Computed values

N at the coincidence-site interface joining Rh(111) to TiN(001) (1 solute per 1.00 nm², 16:11 surface unit cell match, twist angle 4.3°, TiN strain 2.4% and -0.8%) was studied in r2SCAN meta-GGA (remark: this method missed its lab check; an idealized interface, with no sites tried inside the TiN; the host has moments that may be an artifact), where its Rice-Wang change in work of separation per solute atom, solute on the Rh fracture surface (negative if embrittling) equals -1.29 eV and its change in work of separation per unit area (solute on the Rh fracture surface) equals -0.21 J m⁻². Within RPBE, Co at the coincidence interface of Ir(111) with Si-terminated 3C-SiC(111) (one solute atom per 0.77 nm², matched at 4:3 surface cells, rotated by 30°, SiC strained by 1.9% and 1.9%) (remark: the same calculation in r2SCAN missed its lab check; an idealized interface, with no sites tried inside the SiC; the conductor would break within itself first) is found to have a Rice-Wang change in work of separation per solute atom, solute on the Ir fracture surface (negative if embrittling) of -0.06 eV. nitrogen at the coincidence-lattice interface of iridium (111) with the titanium-terminated (111) face of TiN (1 solute per 1.02 nm², 16:13 surface unit cell match, twist angle 13.9°, TiN strain 0.8% and 0.8%) was studied in RPBE (remark: the same calculation in r2SCAN missed its lab check; an idealized interface, with no sites tried inside the TiN; the conductor would break within itself first), where its Rice-Wang change in work of separation per solute atom, solute on the Ir fracture surface (negative if embrittling) equals -0.67 eV. Within DFT (PBEsol), Cl occupying W sites at the (211) twin boundary of C11b WSi2 (area per solute atom of 0.85 nm²) (remark: not checked against measurements) is found to have a Rice-Wang change in work of separation per solute atom, solute at its most stable site on either fracture surface (negative if embrittling) of -4.89 eV. interstitial N at the coincidence interface of Al3Sc(111) with N-terminated TiN(111) (1 solute per 0.87 nm², 1:4 surface unit cell match, twist angle 0°, TiN strain -3.4% and -3.4%) was studied in r2SCAN meta-GGA (remark: this method missed its lab check; an idealized interface, with no sites tried inside the TiN; the conductor would break within itself first), where its Rice-Wang change in work of separation per solute atom, solute on the Al3Sc fracture surface (negative if embrittling) equals -0.48 eV and its areal change in work of separation caused by the solute (negative if embrittling), solute on the Al3Sc fracture surface equals -0.09 J m⁻². Within DFT (PBEsol), phosphorus substituted for aluminum at the (112)[1-10] symmetrical tilt grain boundary in theta-CuAl2 (area per solute atom of 0.83 nm²) (remark: not checked against measurements; the fracture surfaces are metastable) is found to have a Rice-Wang change in work of separation per solute atom, solute left in its as-cleaved position (negative if embrittling) of -1.05 eV. Within RPBE, aluminum at the Mo(110)//bcc Ta(110) coincidence interphase boundary (interfacial solute density of one atom per 0.63 nm², 9:8 surface cells in coincidence at 19.5°, tantalum layer strained by 1.1% and 1.1%) (remark: the same calculation in r2SCAN missed its lab check; an idealized interface, with no sites tried inside the Ta; an atom of the conductor has entered the other material) is found to have a Rice-Wang change in work of separation per solute atom, solute on the Ta fracture surface (negative if embrittling) of -0.55 eV. N at the coincidence interface of Cu(111) with Ta-terminated trigonal Ta2N(0001) (one solute atom per 0.72 nm², matched at 13:9 surface cells, rotated by 13.9°, Ta2N strained by -1.2% and -1.2%) was studied in DFT (PBEsol) (remark: the same calculation in r2SCAN missed its lab check; an idealized interface, with no sites tried inside the Ta2N; the conductor would break within itself first), where its Rice-Wang change in work of separation per solute atom, solute on the Ta2N fracture surface (negative if embrittling) equals -1.82 eV.